We ran DFT-r2SCAN on NaBaFe2O6 (P4/mmm) and found that its magnetic moment is 0.78 μB/atom. When RbPaF6 (Cmme) is calculated with r²SCAN+rVV10, the magnetic moment is 0.00 μB/atom. When NaInSn (R-3) is calculated with DFT-r2SCAN, the magnetic moment is 0.00 μB/atom. We ran DFT-r2SCAN on BaLaCuS3 (Pnma) and found that its magnetic moment is 0.00 μB/atom. We ran DFT-PBE on Cs2ThBr6 (Fm-3m) and found that its magnetic moment is 0.00 μB/atom. When BeClF (Cmc21) is calculated with DFT-r2SCAN, the magnetic moment is 0.00 μB/atom. When CuMn4Ti3O12 (P1) is calculated with DFT-r2SCAN (remark: the magnetic order is undecided), the magnetic moment is 0.00 μB/atom. We ran DFT-r2SCAN on Ca2NiO4 (I4/mmm) and found that its magnetic moment is 0.03 μB/atom. When KBe2F5 (P321) is calculated with DFT-PBE, the magnetic moment is 0.00 μB/atom. We ran DFT-r2SCAN on natisite-type Li2TiSiO5 and found that its magnetic moment is 0.00 μB/atom. When InCrO3 (Pnma) is calculated with r²SCAN+U, the magnetic moment is 0.00 μB/atom. When Th2C2Br (C2/m) is calculated with DFT-PBE, the magnetic moment is 0.00 μB/atom.